Computed values

Formula & Space group & Case & Method & Remark & Result \\
\hline
Re substituted at the Cu position in non-crystalline Cu$_{50}$Ta$_{50}$ & - & average over sites & PBEsol on r2SCAN geometries & the same calculation in r2SCAN missed its lab check; a learned potential made the glass; only 2 sites gave a value; sites were chosen for an easy hop of the host's atom & ΔQ relative to Cu self-diffusion (ΔE$_{m}$ − E$_{b}$, vacancy mechanism, E$_{b}$ > 0 for attraction) -0.03 eV \\
solid Pr(diglyme)(hfac)3 & - & molecular solid, space group P21/c, 4 f.u. per primitive cell, ordered approximation to the disordered crystal & r2SCAN+rVV10//rev-vdW-DF2 & the same calculation in rev-vdW-DF2 missed its lab check on differences between like compounds & electronic energy change on sublimation (no vibrational terms) 188.2 kJ mol⁻¹; sublimation enthalpy at 298 K, estimated as the static lattice energy magnitude minus 2RT 183.3 kJ mol⁻¹ \\
α-cristobalite SiO2(101) with 4.9 single silanols per nm² & - & band of the O-H stretch of OH bonded to Zr (the 2nd highest in wavenumber of 3 such; one mode per cell) at the reacting site before the step Zr-O-H* + Hf(NMe2)4 → Zr-O-Hf(NMe2)3* + HNMe2 (earlier: ZrCl4 binds at O-H and loses Cl as HCl, then H2O replaces the grafted group's Cl with OH, releasing HCl (three times)), 1.6 nm² cell & r2SCAN+rVV10 & - & avg. bond length (stretching bonds) 0.960 Å; bond-parallel Cartesian force constant k$_{∥}$ between the two bonded atoms 50.8 eV/Å² \\
wurtzite AlN & P63mc & Ga on Al's site next to interstitial N, in its lowest form at each charge & HSE06 & not checked against measurements & relaxation volume at charge +3, Fermi level at the top of the valence band 16.7 Å^3; relaxation volume at charge +3, Fermi level at the bottom of the conduction band 37.7 Å^3; formation energy shift per percent of tensile biaxial (001) strain, q = +3, at E$_{F}$ = E$_{V}$ -60 meV/%; strain sensitivity of the defect formation energy under [100] uniaxial tensile stress, signed minimum over orientations (q = +3, Fermi level at VBM) -25 meV/%; max. dE_f/dε over orientations (uniaxial stress ∥ [100], tensile ε > 0, q = +3, E$_{F}$ = E$_{VBM}$) -16 meV/% \\
aminated monoclinic HfO2(001), with 3.8 bridging NH2 and 3.8 bridging OH per nm² & - & band of the O-H stretch of hydrogen-bonded OH bonded to two Hf (3 modes per cell) at the reacting site before the step N-H* + MoO2Cl2 → N-MoO2Cl* + HCl, 1.1 nm² cell & PBEsol & such values missed their lab check in r2SCAN+rVV10 & intensity-weighted band center in the harmonic approximation 2796 1/cm \\
amorphous In-Ga-Zn oxide (In:Ga:Zn = 5:1:6) & - & H atom (of a hydroxyl; nearest O at 1.008 and 1.58 Å; its O has Zn at 1.96 Å (which has 4 O), Zn at 1.99 Å (4 O), In at 2.18 Å (4 O)) at interstitial H (charge +1; as a hydroxyl; nearest metals Zn at 2.4 Å, Zn at 2.4 Å, In at 2.6 Å, Ga at 2.7 Å and In at 2.9 Å) & HSE06 on r2SCAN geometries & such values missed their lab check, which had only other elements; a learned potential made the glass & ²H quadrupolar coupling constant (C_Q) 0.172 MHz; EFG asymmetry parameter η 0.04 \\
Al(C$_{2}$H$_{5}$)F$_{2}$(ads) on Ni$_{2}$Al$_{3}$(10$\bar{1}$1) with Al termination & - & - & optB88-vdW//rev-vdW-DF2 & the same calculation in rev-vdW-DF2 missed its lab check & surface binding energy of the adsorbate, E$_{b}$ (negative if bound) -2.48 eV; formation energy w.r.t. Al(s) + CH$_{4}$(g) + HF(g) + H$_{2}$(g) -4.03 eV \\
monoclinic ZrO2 & P21/c & Cl on O's site next to Nb on Zr's site, charge -1, spin 1/2, on the O site with 3 Zr at a mean 2.09 Å, about C1 symmetry, nucleus: Zr with 7 O at 2.11 to 2.31 Å, 3.02 Å from the atom with the most spin & DD-PBE0 on HSE06 geometries & hardly checked against measurements for such a metal; the isotropic part is numerically unsure by about 3 MHz; the isotropic part lacks core polarization & isotropic component of the ⁹¹Zr hyperfine tensor -7.18 MHz \\
CH$_{3}$OH* → CH$_{3}$* + OH* on the Mo(110) surface with 2.3 (Cp) nm⁻² preadsorbed & - & supercell area of 1.75 nm² & r2SCAN+rVV10//rev-vdW-DF2 & the same calculation in rev-vdW-DF2 missed its lab check on clean surfaces' barriers; any barrier to entering the layer is left out & transition-state energy referenced to the vapour-phase reactant 0.14 eV \\
(110) surface of germanium with one F atop every top-layer Ge atom & - & etch step Cl2(g) → Cl (on its neighbour Ge) + Cl (on the site's own Ge), with the surface's Ge-Ge (the named bond) parted (the first reaction of Cl2 near the Ge-Ge chain bond of (*Ge)(*GeF)GeF2; once the site has reacted with 1 F2), 1.36 nm² supercell & transition-state theory on r2SCAN+rVV10 & this method missed its lab check on barriers; another bond may react more easily & log10 of the gas-surface reaction rate per open site in s⁻¹ at 1 Torr and 25 °C, gas phase as the initial state 1.2; log10 of the gas-surface reaction rate per open site in s⁻¹ at 1 Torr and 250 °C, gas phase as the initial state 1.6; log10 of the gas-surface reaction rate per open site in s⁻¹ at 1 Torr and 600 °C, gas phase as the initial state 2.0; log10 of the rate coefficient in s⁻¹ for crossing the activation barrier from the adsorbed state, 25 °C 5.6; log10 of the rate coefficient in s⁻¹ for crossing the activation barrier from the adsorbed state, 250 °C 8.3; log10 of the rate coefficient in s⁻¹ for crossing the activation barrier from the adsorbed state, 600 °C 9.7 \\
carbon & Fd$\bar{3}$m & mercury on a lattice site (Hg$_{\mathrm{C}}$), charge +1, spin 3/2, about Td symmetry, nucleus: C with 4 C at 1.52 to 1.55 Å, 2.27 Å from the atom with the most spin, mean of 12 alike & DD-PBE0 on HSE06 geometries & - & ¹³C isotropic hyperfine parameter a$_{iso}$ 10.3 MHz; axial component b of the carbon-13 hyperfine tensor (A∥ = a + 2b) 1.71 MHz; net spin within the atom's Voronoi cell 0.037 electrons \\
Si$_{2}$H$_{6}$ on Si-terminated tetragonal WSi$_{2}$(112) in the presence of preadsorbed fluorine (14.5 × 10¹⁴ atoms/cm²) & - & supercell area of 1.24 nm² & RPBE//rev-vdW-DF2 & the same calculation in rev-vdW-DF2 missed its lab check on clean surfaces; the surface itself rearranges; the layer rearranges into a lower form than its reference; the layer has a lower arrangement that the search missed; may include a further rebuilding of the surface & surface binding energy of the adsorbate, E$_{b}$ (negative if bound) 0.15 eV; ΔE$_{ads}$ relative to the clean surface (positive = weaker adsorption) -0.06 eV \\
Al(C$_{2}$H$_{5}$)$_{2}$F(ads) on NiAl(100) with Al termination & - & - & optB88-vdW//rev-vdW-DF2 & the same calculation in rev-vdW-DF2 missed its lab check on binding energies; some starts fell apart, so it may be short-lived & harmonic Gibbs free energy of adsorption at 10 Pa and 200 °C -0.73 eV; harmonic Gibbs free energy of adsorption at 10 Pa and 300 °C -0.44 eV; harmonic Gibbs free energy of adsorption at 10 Pa and 400 °C -0.15 eV \\
clean (100) facet of ZrN & - & ordered monolayer of the carboxylic acid C11H5F17O2 (R-COOH → RCOO* + ½ H2, R = 1H,1H,2H,2H-perfluorodecyl), 2.73 molecules/nm², 2 per cell & BEEF-vdW on rev-vdW-DF2 geometries & this kind of calculation missed its lab check; such changes were mostly too negative & work function shift ΔΦ on coating 0.79 eV \\
amorphous In-Ga-Zn-O (In:Ga:Zn = 1:2:1) & - & O atom (bonded to 1 In and 2 Ga; 3.17 Å from the defect) at interstitial H (charge -1; as a hydroxyl; nearest metals Zn at 2.2 Å, Ga at 2.2 Å, In at 2.7 Å, Zn at 2.8 Å and Ga at 3.1 Å) & r2SCAN & such values missed their lab check; a learned potential made the glass; metals trap two of the electrons, and in HSE06 such forms are almost never as stable as charge +1 & ¹⁷O C_Q 5.91 MHz; EFG asymmetry parameter η 0.41 \\
gaseous P(NMe2) & - & name: (dimethylamido)phosphorus & G0W0@ωB97X-D3(BJ)//ωB97X-D3(BJ) & - & ionisation energy of occupied level 7, counted from the highest, degenerate levels grouped 16.0 eV; ionisation energy of occupied level 8, counted from the highest, degenerate levels grouped 16.3 eV; ionisation energy of occupied level 9, counted from the highest, degenerate levels grouped 18.2 eV \\